| compound | case | functional | remark | result |
|---|---|---|---|---|
| single Ta dopant replacing a host atom 2.2 Å under the W(110) surface | - | rev-vdW-DF2 | - | height of Ta above the clean surface's top atoms -2.17 Å; displacement of Ta from the lattice site 0.00 Å; distance from Ta to the nearest W 2.72 Å; Bader charge of Ta 0.70 e; largest displacement of a host atom 0.04 Å |
| substitutional Ta on one Al site 4.7 Å below the Al-terminated θ-CuAl₂(001) surface | - | rev-vdW-DF2 | - | height of Ta above the clean surface's top atoms -4.70 Å; displacement of Ta from the lattice site 0.20 Å; distance from Ta to the nearest Al 2.67 Å; distance from Ta to the nearest Cu 2.67 Å; Bader charge of Ta 0.04 e; largest displacement of a host atom 0.17 Å |
| one Ta atom replacing one Si atom 4.2 Å under the Si-terminated (101̄2) face of TaSi₂ | - | rev-vdW-DF2 | - | height of Ta above the clean surface's top atoms -4.00 Å; displacement of Ta from the lattice site 0.23 Å; distance from Ta to the nearest Si 2.66 Å; distance from Ta to the nearest Ta 2.70 Å; Bader charge of Ta 0.55 e; largest displacement of a host atom 0.26 Å |
| Ta in place of one Rh atom in the top plane of the Rh(110) surface | - | rev-vdW-DF2 | - | height of Ta above the clean surface's top atoms -0.02 Å; displacement of Ta from the lattice site 0.02 Å; distance from Ta to the nearest Rh 2.54 Å; Bader charge of Ta 1.25 e; largest displacement of a host atom 0.05 Å |
| Ta in place of one Ni atom 3.8 Å below the Ni-terminated δ-Ni2Si(100) surface | axes b < a < c | rev-vdW-DF2 | a whole plane shifted sideways, so it may depend on the slab's size | height of Ta above the clean surface's top atoms -3.43 Å; displacement of Ta from the lattice site 0.36 Å; distance from Ta to the nearest Si 2.50 Å; distance from Ta to the nearest Ni 2.58 Å; Bader charge of Ta 0.99 e; largest displacement of a host atom 0.56 Å |